Computed values

We ran MS2 on RuSi (P4/nmm) (on the lattice of PtSi) and found that its density of states within about 0.2 eV of the Fermi level is 0.646 states/eV per atom, its mean Fermi velocity is 3.703 10⁵ m/s, its spin polarisation near the Fermi level is 13.88 % and its largest spin moment on one atom is 0.585 μB.
We ran DFT (PBEsol) on SrAg$_{2}$Al$_{3}$ (P6/mmm) and found that its formation energy is -0.31 eV/atom.
When LiNi$_{2}$P$_{2}$ (I4/mmm) (+4.5% biaxial strain in the (001) plane, other dimensions held) is calculated with DFT (PBEsol), the density of states within about 0.2 eV of the Fermi level is 0.532 states/eV per atom, the energy relative to the unstrained cell is 40.29 meV/atom and the mean in-plane stress, positive in tension is 10.26 GPa.
When Be$_{2}$CuAlTe$_{4}$ (I-42m) is calculated with DFT (PBEsol), the static dielectric constant is 10.1.
We ran LDA (VWN) on InAuSn (F-43m) and found that its density of states within about 0.2 eV of the Fermi level is 0.357 states/eV per atom and its mean Fermi velocity is 10.54 10⁵ m/s.
When Mo2W3C5 (Amm2) is calculated with r2SCAN+D3(BJ), the density of states within about 0.2 eV of the Fermi level is 0.163 states/eV per atom.
We ran HSEsol+SOC on Hf2Pd3Ag (P4mm) (+1% uniaxial strain along [001]) and found that its volume is 16.8 Å³/atom.
When CdCuSi (F-43m) is calculated with DFT (PBEsol), the lowest optical phonon at the zone centre (negative if imaginary) is 108.8 cm⁻¹, the electron-phonon coupling constant λ is 0.423 and the electrons' mean free path at 300 K is 10.78 nm.